Calculated properties

With hybrid DFT (HSE06), we obtain for a calcium–vacancy defect pair (CaAl–VN) in 2H-AlN (charge +1, spin 1/2, about Cs symmetry, nucleus: Al with 4 N at 1.85 to 1.91 Å, 2.94 Å from the atom with the most spin, mean of 2 alike) (remark: the isotropic part lacks core polarization) an isotropic hyperfine parameter a for ²⁷Al of 9.47 MHz and a ²⁷Al anisotropic hyperfine constant b (A∥ = a + 2b) of 0.79 MHz.

With hybrid DFT (HSE06), we obtain for a nitrogen–vacancy defect pair (NO–VAl) in theta-Al₂O₃ [C2/m, no. 12] (charge +3, spin 1/2, on the Al site with 4 O at a mean 1.77 Å and the O site with 3 Al at a mean 1.83 Å, about Cs symmetry, nucleus: Al with 6 O at 1.82 to 2.17 Å, 3.08 Å from the atom with the most spin) (remark: the isotropic part lacks core polarization) an isotropic hyperfine parameter a for ²⁷Al of 4.70 MHz and a ²⁷Al anisotropic hyperfine constant b (A∥ = a + 2b) of 1.11 MHz.